* the transition state for diffusion of Cl into the Si/Ti-terminated Ti5Si3(0001) surface, 2.1 Cl atoms/nm², between its most stable site on the surface and that up to 2.15 Å deep: rev-vdW-DF2 ν$_{⊥}$(Cl) (lower of two modes perpendicular to the path, fixed host) 388 cm⁻¹, higher frequency of the two Cl modes orthogonal to the reaction coordinate in a rigid host 389 cm⁻¹
* subsurface Cl interstitial in Ti(0001), Cl coverage of 1.9 atoms/nm², most favorable site 2.15 to 4.3 Å beneath the surface: rev-vdW-DF2 (remark: magnetic, but relaxed without spin) lowest of three vibrational eigenfrequencies with only the Cl atom free to move 311 cm⁻¹, middle of the three vibrational frequencies of Cl (host atoms fixed) 313 cm⁻¹, highest of the three Cl normal-mode frequencies in a rigid host 353 cm⁻¹
* additional Cl atom in a-Ta$_{4}$N, in one cell, at the highest saddle of the easiest endless path, with nearby atoms Ta 2.47, Ta 2.47, Ta 2.49, Ta 2.51, Ta 2.62, Ta 2.98 Å away: r2SCAN (remark: a learned potential made the glass; no mode is imaginary here, as the unstable one also moves the host) vibration frequency of the softest of the three chlorine modes in a static host 87 cm⁻¹, Cl vibrational frequency (host atoms fixed, middle of three modes) 248 cm⁻¹, highest of the three normal-mode frequencies of chlorine in a rigid host 314 cm⁻¹